Computed values

| compound | space group | method | calculated band gap [eV] |
|---|---|---|---|
| VFe2Co3Pd6 | P4/mmm | r²SCAN | 0.00 |